DFT results

Crystal; Symmetry; Case; Method; Result
MgSnS₂; P4/nmm, tetragonal; -; r2SCAN+rVV10; "density 3.312 g/cc; ⟨dNN⟩ 2.582 Å; a 4.902 Å; cell parameter along the c axis 8.643 Å; avg. NN distance at the S site (4 neighbors) 2.582 Å"
TaVN₂; P3m1, trigonal; (0001) biaxial strain, ε = -1%; PBE; "density of states N(E) averaged over approximately EF ± 0.2 eV 0.391 states/eV per atom; average electron speed at the Fermi level 2.469 10⁵ m/s; energy relative to the unstrained structure 2.327 meV/atom; mean in-plane stress σ∥ (positive = tensile) -3.235 GPa"
YScGaN₃; Imm2, orthorhombic; under an applied pressure of 5 GPa; PBEsol; electron band mass 0.33 m_e
Pb₆ZnTe₇; R3̄m, rhombohedral; -; HSE06; calculated VBM–CBM gap 0.60 eV